First-principles data

Formula & Space group & System & Functional & Remark & Specific surface energy [J/m2] \\
\hline
ScMnGe & I4/mmm & (001) surface, 6.7 Å thin film & PET-OMat-S (machine-learned potential) & - & 0.67 \\
SrIrSi & P2$_1$3 & (001) surface, 9.7 Å thin film & SOGGA & doubtful: it includes the strain energy of another functional's geometry & 1.06 \\